Calculated properties

crystal & symmetry & functional & result \\
\hline
La3Pd2Ag4 & C2/m & DFT-r2SCAN & average QTAIM atomic volume of La 22.8 Å3; average QTAIM atomic volume of Pd 25.2 Å3; average QTAIM atomic volume of Ag 24.0 Å3 \\
triclinic Na$_{3}$Li$_{3}$Ti$_{2}$F$_{12}$ & P-1 & r²SCAN+U & average QTAIM atomic volume of Na 8.2 Å3; average QTAIM atomic volume of Li 2.9 Å3; average QTAIM atomic volume of Ti 8.0 Å3; average QTAIM atomic volume of F 15.7 Å3 \\
monoclinic Ca$_{3}$Nd$_{2}$UN$_{6}$ & C2/m & DFT-r2SCAN & average QTAIM atomic volume of Ca 12.7 Å3; average QTAIM atomic volume of Nd 17.3 Å3; average QTAIM atomic volume of U 15.3 Å3; average QTAIM atomic volume of N 16.8 Å3 \\
monoclinic KHo(CO$_{3}$)$_{2}$ & C2/c & DFT-r2SCAN & average QTAIM atomic volume of K 19.1 Å3; average QTAIM atomic volume of Ho 12.6 Å3; average QTAIM atomic volume of C 3.1 Å3; average QTAIM atomic volume of O 15.1 Å3 \\
rhombohedral Ti$_{3}$PtC & R-3c & DFT-r2SCAN & average QTAIM atomic volume of Ti 9.7 Å3; average QTAIM atomic volume of Pt 28.7 Å3; average QTAIM atomic volume of C 13.2 Å3 \\
cubic Yb$_{4}$Ru$_{7}$Sb$_{6}$ & Im-3m & DFT-r2SCAN & average QTAIM atomic volume of Yb 14.5 Å3; average QTAIM atomic volume of Ru 19.2 Å3; average QTAIM atomic volume of Sb 22.2 Å3 \\
BaMgRhIn3 & Pmma & DFT-r2SCAN & average QTAIM atomic volume of Ba 28.6 Å3; average QTAIM atomic volume of Mg 7.0 Å3; average QTAIM atomic volume of Rh 27.0 Å3; average QTAIM atomic volume of In 29.5 Å3 \\
NiPt5 & P4/mmm & DFT-r2SCAN & average QTAIM atomic volume of Ni 9.6 Å3; average QTAIM atomic volume of Pt 15.6 Å3 \\
orthorhombic Co$_{5}$Al & Cmmm & DFT-r2SCAN & average QTAIM atomic volume of Co 12.4 Å3; average QTAIM atomic volume of Al 5.6 Å3 \\
SrAgIn5 & P4/mmm & DFT-r2SCAN & average QTAIM atomic volume of Sr 19.0 Å3; average QTAIM atomic volume of Ag 22.5 Å3; average QTAIM atomic volume of In 28.5 Å3 \\
monoclinic TiPd$_{2}$Au$_{6}$ & C2/m & DFT-r2SCAN & average QTAIM atomic volume of Ti 9.7 Å3; average QTAIM atomic volume of Pd 16.0 Å3; average QTAIM atomic volume of Au 18.0 Å3 \\
rhombohedral Ni$_{6}$PdPt$_{12}$ & R-3 & DFT-r2SCAN & average QTAIM atomic volume of Ni 10.2 Å3; average QTAIM atomic volume of Pd 13.3 Å3; average QTAIM atomic volume of Pt 16.1 Å3 \\
Ti3Ni2Ga4 & C2/m & DFT-r2SCAN & average QTAIM atomic volume of Ti 10.9 Å3; average QTAIM atomic volume of Ni 15.0 Å3; average QTAIM atomic volume of Ga 16.5 Å3 \\
orthorhombic LaY$_{2}$Ga$_{4}$ & Immm & DFT-r2SCAN & average QTAIM atomic volume of La 23.7 Å3; average QTAIM atomic volume of Y 18.3 Å3; average QTAIM atomic volume of Ga 26.9 Å3 \\
ScCoCuIn & F-43m & DFT-r2SCAN & average QTAIM atomic volume of Sc 10.8 Å3; average QTAIM atomic volume of Co 16.8 Å3; average QTAIM atomic volume of Cu 16.6 Å3; average QTAIM atomic volume of In 19.7 Å3 \\
hexagonal CsNpSe$_{2}$ & P6$_{3}$/mmc & r²SCAN+rVV10 & average QTAIM atomic volume of Cs 38.0 Å3; average QTAIM atomic volume of Np 22.6 Å3; average QTAIM atomic volume of Se 37.5 Å3 \\
Y2PtCu3Ga4 & P-4m2 & DFT-r2SCAN & average QTAIM atomic volume of Y 15.8 Å3; average QTAIM atomic volume of Pt 23.7 Å3; average QTAIM atomic volume of Cu 16.3 Å3; average QTAIM atomic volume of Ga 16.8 Å3 \\
monoclinic BaSrSiSe$_{4}$ & P2$_{1}$/m & r²SCAN+rVV10 & average QTAIM atomic volume of Ba 26.4 Å3; average QTAIM atomic volume of Sr 20.8 Å3; average QTAIM atomic volume of Si 8.0 Å3; average QTAIM atomic volume of Se 36.6 Å3 \\
HfNiRhPt & Pmmm & DFT-r2SCAN & average QTAIM atomic volume of Hf 11.6 Å3; average QTAIM atomic volume of Ni 11.9 Å3; average QTAIM atomic volume of Rh 16.3 Å3; average QTAIM atomic volume of Pt 18.8 Å3 \\
hexagonal Ti$_{4}$C$_{2}$SeS & P-6m2 & DFT-r2SCAN & average QTAIM atomic volume of Ti 8.8 Å3; average QTAIM atomic volume of C 13.8 Å3; average QTAIM atomic volume of Se 21.2 Å3; average QTAIM atomic volume of S 19.3 Å3 \\
monoclinic CsAlP$_{2}$Se$_{2}$S$_{5}$ & C2 & r²SCAN+rVV10 & average QTAIM atomic volume of Cs 37.8 Å3; average QTAIM atomic volume of Al 5.0 Å3; average QTAIM atomic volume of P 11.6 Å3; average QTAIM atomic volume of Se 34.9 Å3; average QTAIM atomic volume of S 30.2 Å3 \\
tetragonal Pd$_{7}$AuAs$_{2}$ & I4/mmm & DFT-r2SCAN & average QTAIM atomic volume of Pd 16.5 Å3; average QTAIM atomic volume of Au 18.0 Å3; average QTAIM atomic volume of As 14.4 Å3 \\
tetragonal YVMnGe$_{2}$ & I-4m2 & DFT-r2SCAN & average QTAIM atomic volume of Y 15.9 Å3; average QTAIM atomic volume of V 13.0 Å3; average QTAIM atomic volume of Mn 14.8 Å3; average QTAIM atomic volume of Ge 23.1 Å3 \\
orthorhombic Ta$_{2}$Al$_{5}$Ge$_{5}$ & Cmcm & DFT-r2SCAN & average QTAIM atomic volume of Ta 16.4 Å3; average QTAIM atomic volume of Al 10.4 Å3; average QTAIM atomic volume of Ge 25.4 Å3 \\